InGaZnO4 (amorphous), O atom (bonded to 2 In and 1 Ga; to 3 In and 1 Ga without the defect; 3.08 Å from the defect) at an O vacancy (charge +2; the missing O was bonded to 3 In and 1 Zn; nearest metals In at 2.1 Å, Zn at 2.2 Å, In at 2.4 Å, In at 2.9 Å and Ga at 3.0 Å) | LAK on r2SCAN geometries (remark: such values missed their lab check; a learned potential made the glass) | nuclear quadrupole coupling constant C_Q of ¹⁷O: 3.68 MHz
Ga2O3 (amorphous), O atom (bonded to 3 Ga; 3.86 Å from the defect) at an O vacancy (charge +2; the missing O was bonded to 3 Ga; nearest metals Ga at 2.1 Å, Ga at 2.1 Å, Ga at 2.3 Å, Ga at 2.7 Å and Ga at 3.1 Å) | HSE06 on r2SCAN geometries (remark: such values missed their lab check; a learned potential made the glass) | nuclear quadrupole coupling constant C_Q of ¹⁷O: 7.14 MHz
amorphous In-Zn oxide (In:Zn = 1:3), O atom (bonded to 2 In and 2 Zn at 2.07 to 2.15 Å), defect-free, quenched sample 2 | r2SCAN with semicore states (remark: such values missed their lab check; a learned potential made the glass) | nuclear quadrupole coupling constant C_Q of ¹⁷O: 3.57 MHz
amorphous In-Ga-Zn-O (In:Ga:Zn = 2:1:3), O atom (bonded to 1 In and 3 Zn; 2.84 Å from the defect) at an O vacancy holding one H (charge -1; as H on metal; the missing O was bonded to 2 In and 1 Zn; nearest metals Zn at 1.8 Å, In at 2.1 Å, In at 2.3 Å, In at 3.3 Å and In at 3.4 Å) | LAK on r2SCAN geometries (remark: such values missed their lab check; a learned potential made the glass; metals trap two of the electrons, and in HSE06 such forms are almost never as stable as charge +1; includes a lasting rearrangement of the glass) | nuclear quadrupole coupling constant C_Q of ¹⁷O: -2.00 MHz
amorphous In-Ga-Zn-O (In:Ga:Zn = 2:1:1), O atom (bonded to 2 In, 1 Ga and 1 Zn at 1.80 to 2.53 Å), quenched, defect-free, sample ID 4 | HSE06 on r2SCAN geometries (remark: such values missed their lab check; a learned potential made the glass) | nuclear quadrupole coupling constant C_Q of ¹⁷O: 4.40 MHz
non-crystalline In-Zn oxide of metal composition In:Zn = 1:2, O atom (neighbours Zn at 1.91 Å (which has 3 O), Zn at 1.95 Å (4 O), Zn at 2.00 Å (4 O), Zn at 2.07 Å (5 O); 2.73 Å from the defect) at an O vacancy (charge 0; the missing O was bonded to 1 In and 3 Zn; nearest metals In at 1.9 Å, Zn at 2.0 Å, Zn at 2.5 Å, Zn at 2.6 Å and Zn at 3.3 Å) | HSE06 on r2SCAN geometries (remark: such values missed their lab check; a learned potential made the glass; the structure isn't a minimum in HSE06; includes a lasting rearrangement of the glass) | nuclear quadrupole coupling constant C_Q of ¹⁷O: 3.24 MHz | EFG asymmetry parameter η: 0.15
amorphous In-Ga-Zn oxide (In:Ga:Zn = 3:1:1), O atom (bonded to 1 In, 2 Ga and 1 Zn; 3.20 Å from the defect) at an O vacancy holding two H (charge +2; as one H on metal and a hydroxyl; the missing O was bonded to 3 In and 1 Ga; nearest metals Ga at 1.7 Å, In at 2.3 Å, In at 2.6 Å, In at 2.9 Å and In at 3.3 Å) | HSE06 on r2SCAN geometries (remark: such values missed their lab check; a learned potential made the glass) | nuclear quadrupole coupling constant C_Q of ¹⁷O: 4.70 MHz
amorphous In-Ga-Zn-O (In:Ga:Zn = 2:2:1), O atom (bonded to 1 In and 2 Zn at 1.90 to 2.09 Å), quenched, defect-free, sample ID 7 | HSE06 on r2SCAN geometries (remark: such values missed their lab check; a learned potential made the glass) | nuclear quadrupole coupling constant C_Q of ¹⁷O: 5.41 MHz
amorphous In-Ga-Zn oxide (In:Ga:Zn = 3:1:2), O atom (bonded to 3 In and 1 Zn; 2.88 Å from the defect) at an O vacancy holding two H (charge 0; as two H on metals; the missing O was bonded to 4 In; nearest metals In at 1.9 Å, In at 2.2 Å, In at 2.4 Å, In at 2.4 Å and Ga at 3.4 Å) | DFT (r2SCAN) (remark: such values missed their lab check; a learned potential made the glass) | nuclear quadrupole coupling constant C_Q of ¹⁷O: -1.70 MHz | EFG asymmetry parameter η: 0.17
amorphous In-Ga-Zn oxide (In:Ga:Zn = 10:1:1), O atom (bonded to 4 In; 3.12 Å from the defect) at an O vacancy (charge +2; the missing O was bonded to 3 In and 1 Zn; nearest metals In at 2.5 Å, In at 2.5 Å, In at 2.6 Å, Zn at 2.7 Å and In at 3.3 Å) | LAK on r2SCAN geometries (remark: such values missed their lab check; a learned potential made the glass) | nuclear quadrupole coupling constant C_Q of ¹⁷O: -1.93 MHz
amorphous In-Ga-Zn-O (In:Ga:Zn = 5:1:6), O atom (bonded to 3 In and 1 Zn at 2.06 to 2.23 Å), quenched, defect-free, sample ID 1 | DFT (r2SCAN) (remark: such values missed their lab check; a learned potential made the glass) | nuclear quadrupole coupling constant C_Q of ¹⁷O: 2.34 MHz | EFG asymmetry parameter η: 0.74
non-crystalline In-Zn oxide of metal composition In:Zn = 1:5, O atom (bonded to 1 In and 3 Zn; 3.35 Å from the defect) at an O vacancy (charge +2; the missing O was bonded to 4 Zn; nearest metals Zn at 2.1 Å, Zn at 2.5 Å, Zn at 2.6 Å, Zn at 2.7 Å and Zn at 3.7 Å) | HSE06 on r2SCAN geometries (remark: such values missed their lab check; a learned potential made the glass; includes a lasting rearrangement of the glass) | nuclear quadrupole coupling constant C_Q of ¹⁷O: -1.68 MHz
non-crystalline In-Ga oxide of metal composition In:Ga = 1:1, O atom (bonded to 2 In and 2 Ga; 3.37 Å from the defect) at interstitial H (charge -1; as a hydroxyl; nearest metals Ga at 2.5 Å, In at 2.7 Å, Ga at 2.8 Å, In at 3.1 Å and Ga at 3.3 Å) | HSE06 on r2SCAN geometries (remark: such values missed their lab check; a learned potential made the glass; it may ionize in a larger cell; metals trap two of the electrons, and in HSE06 such forms are almost never as stable as charge +1; includes a lasting rearrangement of the glass; the sign means little, as η is near 1) | nuclear quadrupole coupling constant C_Q of ¹⁷O: 3.26 MHz
amorphous In-Ga-Zn oxide (In:Ga:Zn = 1:1:4), O atom (bonded to 1 In and 3 Zn at 1.94 to 2.20 Å) (the lower in coupling of 2 such), defect-free, quenched sample 1 | LAK on r2SCAN geometries (remark: such values missed their lab check; a learned potential made the glass) | nuclear quadrupole coupling constant C_Q of ¹⁷O: -2.03 MHz
amorphous In-Ga-Zn-O (In:Ga:Zn = 4:1:1), O atom (neighbours In at 2.06 Å (which has 5 O), In at 2.08 Å (6 O), In at 2.12 Å (6 O); 2.97 Å from the defect) at an O vacancy holding one H (charge -1; as H on metal; the missing O was bonded to 3 In and 1 Zn; nearest metals Zn at 1.6 Å, In at 2.1 Å, In at 2.2 Å, In at 3.6 Å and In at 3.7 Å) | DFT (r2SCAN) (remark: such values missed their lab check; a learned potential made the glass; it may ionize in a larger cell; metals trap two of the electrons, and in HSE06 such forms are almost never as stable as charge +1; includes a lasting rearrangement of the glass) | nuclear quadrupole coupling constant C_Q of ¹⁷O: 3.84 MHz | EFG asymmetry parameter η: 0.82
amorphous In-Ga-Zn-O (In:Ga:Zn = 4:2:3), O atom (bonded to 1 In and 2 Ga; 2.41 Å from the defect) at interstitial H (charge -1; as H on metal; nearest metals In at 1.7 Å, In at 2.1 Å, Zn at 2.9 Å, Ga at 3.0 Å and In at 3.1 Å) | HSE06 on r2SCAN geometries (remark: such values missed their lab check; a learned potential made the glass; usually not the lowest form at this charge) | nuclear quadrupole coupling constant C_Q of ¹⁷O: 4.46 MHz
amorphous In-Ga-Zn-O (In:Ga:Zn = 5:1:3), O atom (bonded to 3 In at 1.99 to 2.11 Å), quenched, defect-free, sample ID 4 | r2SCAN with semicore states (remark: such values missed their lab check; a learned potential made the glass) | nuclear quadrupole coupling constant C_Q of ¹⁷O: -3.99 MHz
In2O3 (amorphous), O atom (bonded to 4 In; 2.81 Å from the defect) at an O vacancy holding two H (charge +2; as one H on metal and a hydroxyl; the missing O was bonded to 4 In; nearest metals In at 1.9 Å, In at 2.2 Å, In at 2.3 Å, In at 2.5 Å and In at 3.7 Å) | HSE06 on r2SCAN geometries (remark: such values missed their lab check; a learned potential made the glass) | nuclear quadrupole coupling constant C_Q of ¹⁷O: 2.19 MHz
amorphous In-Ga-Zn-O (In:Ga:Zn = 2:3:1), O atom (bonded to 2 In and 1 Zn; to 2 In, 1 Ga and 1 Zn without the defect; 2.61 Å from the defect) at an O vacancy holding one H (charge -1; as H on metal; the missing O was bonded to 2 In, 1 Ga and 1 Zn; nearest metals In at 1.5 Å, In at 1.8 Å, In at 2.6 Å, In at 2.8 Å and Ga at 3.4 Å) | DFT (r2SCAN) (remark: such values missed their lab check; a learned potential made the glass; metals trap two of the electrons, and in HSE06 such forms are almost never as stable as charge +1) | nuclear quadrupole coupling constant C_Q of ¹⁷O: 4.57 MHz | EFG asymmetry parameter η: 0.19
amorphous In-Zn oxide (In:Zn = 1:1), O atom (bonded to 1 In and 3 Zn; 2.84 Å from the defect) at an O vacancy holding one H (charge -1; as H on metal; the missing O was bonded to 1 In and 3 Zn; nearest metals Zn at 1.8 Å, Zn at 2.1 Å, In at 2.2 Å, Zn at 2.4 Å and Zn at 3.3 Å) | HSE06 on r2SCAN geometries (remark: such values missed their lab check; a learned potential made the glass; it may ionize in a larger cell; metals trap two of the electrons, and in HSE06 such forms are almost never as stable as charge +1; the sign means little, as η is near 1) | nuclear quadrupole coupling constant C_Q of ¹⁷O: -1.72 MHz